Computed values

Q: What does GFN1-xTB (tight binding) give for rhombohedral ordered AlP0.4As0.6 (R3m, no. 160)?
A: The Voigt–Reuss–Hill shear modulus is 31.96 GPa, the Hill-averaged Young's modulus is 82.98 GPa, the C11 is 119.4 GPa, the C12 is 47.84 GPa, the C13 is 38.99 GPa and the C33 is 126.8 GPa.

Task: estimate the PET-OMAD-S (machine-learned potential) result for CdHgS2 (R3m) (-2.4% biaxial strain in the (0001) plane).
Answer: strain-induced change in total energy 8.627 meV per atom and mean in-plane stress (negative in compression) -2.273 GPa

Task: estimate the PBE result for Mg4SeTe3 (Cm) (+1.5% biaxial strain in the (001) plane).
Answer: atomic volume 33 Å³ per atom

Q: What does LDA give for orthorhombic BeBrCl (Ima2, no. 46) (+1% uniaxial strain along [001])?
A: The calculated energy gap is 5.5 eV.

Task: estimate the MS2 result for cubic PbCdTe2 (Fd-3m, no. 227) (remark: doubtful: it includes the strain energy of another functional's geometry).
Answer: energy relative to the R-3m ordering -2.550 meV per atom

Q: What does HSE06@PBE give for an isolated sheet of tungsten(IV) telluride (WTe2) (+2% biaxial strain in its plane)?
A: The electron affinity is 3.4 eV.

Q: What does PBE give for orthorhombic Cd2SeSO8 (Amm2, no. 38) (+1.6% biaxial strain in the (001) plane, other dimensions held)?
A: The ⟨dNN⟩ is 1.696 angstrom, the shortest Se–neighbor distance in the first coordination shell is 1.661 angstrom and the distance from selenium to the furthest atom in its first coordination sphere is 1.698 angstrom.

Q: What does revTPSS give for tetragonal Fe2PdNi (P4/mmm, no. 123) (+3% biaxial strain in the (001) plane)?
A: The calculated energy gap is 0.0 eV.

Task: estimate the AM05 result for TaVSe5 (I4mm).
Answer: density of electronic states g(E) within roughly 0.2 eV on either side of the Fermi level 0.597 states/eV per atom, electron spin polarization in an energy window around EF 29.89 % and maximum spin magnetic moment on a single atom 0.797 μB

Task: estimate the PET-MAD-S 1.6 (machine-learned potential) result for hexagonal BaAs2 (P6/mmm, no. 191).
Answer: enthalpy of formation -0.9 eV per atom

Q: What does PBE give for MgGaAlO4 (Imma)?
A: The lattice parameter a is 5.832 angstrom, the length of lattice vector b is 5.913 angstrom, the unit-cell edge length c is 8.333 angstrom, the ρ_calc is 4.277 g/cm³, the ⟨dNN⟩ is 1.957 angstrom and the shortest Al–neighbor distance in the first coordination shell is 1.937 angstrom.

Task: estimate the PBE result for zinc-blende gallium bismide.
Answer: density of electronic states g(E) within roughly 0.2 eV on either side of the Fermi level 0.124 states/eV per atom, Voigt–Reuss–Hill shear modulus 19.18 GPa, Hill-averaged Young's modulus 48.83 GPa, C11 53.51 GPa, C12 27.08 GPa and C44 24.61 GPa

Task: estimate the SevenNet-0 (machine-learned potential) result for monoclinic MnCoAs4 (P2/m, no. 10).
Answer: softest optical mode frequency at q = 0 (negative if unstable) 76.08 cm-1

Q: What does PET-OMAD-S (machine-learned potential) give for orthorhombic Hf2Ti3SiCN3 (Imm2, no. 44) (at 6 GPa)?
A: The atomic volume is 12 Å³ per atom.

Q: What does PBEsol give for rhombohedral MoSn3S8 (R-3m, no. 166) (remark: doubtful: differences from other cells or methods may come from unequal k-meshes, smearings or other settings)?
A: The density of electronic states g(E) within roughly 0.4 eV on either side of the Fermi level is 0.436 states/eV per atom, the electron spin polarization in an energy window around EF is 21.78 % and the maximum spin magnetic moment on a single atom is 0.770 μB.

Task: estimate the LDA (VWN) result for tetragonal ordered PbS0.5Se0.5 (P4/mmm, no. 123) (remark: doubtful: it includes the strain energy of another functional's geometry).
Answer: energy difference ΔE with respect to the Amm2 phase -37.01 meV per atom